[r2SCAN] Co substituting for Ti at the (011) twin boundary in C54 TiSi2, one solute atom per 1.13 nm², with a the shortest axis and c the longest (remark: not checked against measurements): segregation energy from a substitutional site in bulk TiSi2 (negative if bound) (most stable site) = 0.03 eV